Simulation summary

When CdScSbTe [No. 160] is calculated with PET-OMat-S (machine-learned potential), the c44 is 5.41 GPa, the VRH Poisson's ratio is 0.420, the aggregate compressional wave velocity V_P is 3.125 km/s, the transverse sound velocity v_t of the polycrystalline aggregate is 1.158 km/s and the Debye temperature Θ_D from the average sound velocity is 118.2 K.